First-principles data

HfZrSe2Te2 (P2/m), two-dimensional structure, 1 ML by r²SCAN (remark: doubtful) => average DOS within approximately ±0.2 eV of the Fermi level 0.145 states/eV per atom